First-principles data

* Ni₂Hf₂Mg (P4/mbm), (100) face, film thickness 7.2 Å: DFT-HSE06 calculated band gap 0.0 eV
* BiGaPt₂Zr₂ (I4̄2d): TASK calculated band gap 1.3 eV
* Pd₂Nb (I4/mmm): r²SCAN+D3(BJ) calculated band gap 0.0 eV
* Al₂AgSrSi (Imm2), (010) face, film thickness 10.9 Å: DFT-HSE06 calculated band gap 0.0 eV
* Co₃NbC₄ (Pm3̄m): r²SCAN+rVV10 calculated band gap 0.0 eV
* SrO₃ (Aea2), (100) face, film thickness 11.7 Å: DFT-HSE06 calculated band gap 4.3 eV
* Sr₆AsPSb₂ (Pmm2): DD-RSH-CAM calculated band gap 1.4 eV
* AuPd₃Fe₂ (P4/mmm): DFT (LDA) calculated band gap 0.0 eV
* AuNiY (P2₁/c), (001) face, film thickness 6.8 Å: DFT-HSE06 calculated band gap 0.0 eV
* AlCu₂Ag (Pmmn), (100) face, film thickness 4.3 Å: DFT-r2SCAN calculated band gap 0.0 eV
* Bi₂SSe₂ (Pnma): DFT-PBEsol calculated band gap 0.9 eV
* VTi₂C₂ (C2/m): BEEF-vdW calculated band gap 0.0 eV
* NbAu2 (Cmcm): DFT-PBEsol calculated band gap 0.0 eV
* AuRbCsP (Ama2): DFT-HSE06 calculated band gap 1.6 eV
* AlGaSe₃ (R3c): TASK calculated band gap 1.5 eV
* Ni₄PtMn (P2/m): DFT-HSE06 calculated band gap 0.0 eV
* Au4Zn (R-3m), (0001) surface, 11.4 Å film: DFT-HSE06 calculated band gap 0.0 eV
* Bi₂NdLi₃ (P3̄m1), (101̄0) face, film thickness 4.0 Å: DFT-PBEsol calculated band gap 0.0 eV
* Bi₂ZnO₄ (C2/m): BEEF-vdW calculated band gap 2.1 eV
* GaInNa₂Se₄ (I4̄): DFT-PBEsol calculated band gap 1.6 eV
* CrUO₄ (P2₁/c), (001) face, film thickness 10.7 Å: DFT-HSE06 calculated band gap 3.1 eV
* AuPt₂Ru (R3̄m), (112̄0) face, film thickness 8.3 Å: DFT-r2SCAN calculated band gap 0.0 eV
* Ru₆Nb₂B (Fm3̄m), (111) face, film thickness 9.1 Å: DFT-HSE06 calculated band gap 0.0 eV
* Nb₉Ta₂ (C2/m), (001) face, film thickness 18.6 Å: HSEsol calculated band gap 0.0 eV